First-principles data

Calculations on Er3MgHg4 intermetallic in Im-3m with LDA yield a bulk modulus of 83 GPa.
Calculations on the (210) surface of Ta2NbB2 in P4/mbm with r2SCAN yield a surface energy of 3.5 J/m2.
Calculations on a (1 1 0) slab of Zn11Pb intermetallic in I41/amd with r2SCAN yield a surface energy of 0.8 J/m2.
Calculations on CuCrSnS3 in Pnma with r²SCAN+rVV10 (remark: the magnetic order is undecided) yield a largest atomic moment of 2.77 μB, a magnetisation of 0.31 T and a lead of parallel spins over the best other order of 0.0 meV per magnetic atom.
With Boltzmann equation in r²SCAN+U, we obtain for LiFeInWO6 in P1 (temperature: 300) a mean width of the phonons, as a share of their frequency, at 300 K by the Boltzmann equation in r2SCAN+U of 2.91 % and a share of the lattice thermal conductivity that is tunnelling between modes at 300 K by the Boltzmann equation in r2SCAN+U of 8.78 %.
With r²SCAN+rVV10, we obtain for Sm2Hg2W3O12(SO4) in P1 a volume of 15 Å³/atom.
With r²SCAN+rVV10, we obtain for Ta2W3Ge2Si8(1 0 7) in I4/mmm a surface energy of 2.4 J/m2.
With r²SCAN+rVV10, we obtain for Li2MgGeTe4 in I-4 a volume of 31 Å³/atom.
Calculations on EuCuIn4 intermetallic in Cmcm with r2SCAN yield a largest atomic moment of 6.86 μB, a magnetisation of 0.00 T, a size of the spin polarisation at Fermi level of 0.00 % and a lead of parallel spins over the best other order of -7 meV per magnetic atom.
Calculations on Si2S3 in R-3 with HSE06 yield a theoretical least direct gap of 3.92 eV.
With r2SCAN, we obtain for Fe5CoB2 (iron cobalt boride) in Pmmm a magnetic moment of 1.8 μB/atom.
With PBEsol, we obtain for Ba3Y4O9 (barium yttrium oxide) in R3 a formation energy of -3.3 eV/atom.
Calculations on PbSn3O8 (lead tin oxide) in P2 with r²SCAN+rVV10 yield a magnetic moment of 0.0 μB/atom.
With r2SCAN, we obtain for vanadium(II) fluoride in Pa-3 (temperature: 300) (remark: without scattering by spins) a lattice thermal conductivity in its best direction at 300 K by the Boltzmann equation in r2SCAN of 14.91 W/(m K), a mean lattice thermal conductivity with one isotope of each element at 300 K by the Boltzmann equation in r2SCAN of 14.91 W/(m K), a lattice thermal conductivity along a at 300 K by the Boltzmann equation in r2SCAN of 14.91 W/(m K), a lattice thermal conductivity along b at 300 K by the Boltzmann equation in r2SCAN of 14.91 W/(m K) and a lattice thermal conductivity along c at 300 K by the Boltzmann equation in r2SCAN of 14.91 W/(m K).
Calculations on La5Ge3N(1 0 1) in P4/ncc with PBEsol yield a surface energy of 1.0 J/m2.
Calculations on Li5Si3B12 in I-4m2 with r2SCAN yield a volume of 12 Å³/atom.
With r²SCAN+rVV10, we obtain for HfTe4 (hafnium telluride) in P4/mcc a shear modulus of 25 GPa and a Young's modulus of 60 GPa.
With r2SCAN, we obtain for PtAlSn intermetallic in F-43m a width of the hyperbolic range of photon energy of 0.00 eV, a chroma C* of 24, a lightness L* of 62, a redness a* of 23, a yellowness b* of -8 and a least plasma energy over polarisations of 7.24 eV.
Calculations on Ge2ON2 in Cmc21 with G₀W₀@r²SCAN (with r²SCAN's spin-orbit coupling added) yield a theoretical least direct gap by G0W0 with spin-orbit coupling of 5.17 eV and a theoretical excess of the least direct gap over the band gap by G0W0 with spin-orbit coupling of 0.10 eV.
Calculations on CuC2H6SeCl(1 1 -1) in P21/c with r²SCAN+rVV10 yield a surface energy of 0.2 J/m2.
Calculations on hafnium pyrophosphate in P21/c with HSE06 yield a theoretical band gap of 7.1 eV.
With HSE06 with spin-orbit coupling, we obtain for RbPbAt3 in R3c an excess of the least direct gap over the band gap with spin-orbit coupling in HSE06 of 0.00 eV.
Calculations on gallium oxyhydroxide in R3m with r2SCAN (remark: without LO-TO splitting) yield a highest zone-center phonon of 2651 cm-1.
Calculations on selenium dioxide in P41212 with r²SCAN+rVV10 yield a density of 4.41 g/cm³, an energy above competing phases of 53 meV/atom and a cohesive energy of 3.50 eV/atom. When SeO2 (selenolite, tetragonal, P42/mbc) is measured, the density is 4.161 g/cm³ (299 K, X-ray diffraction).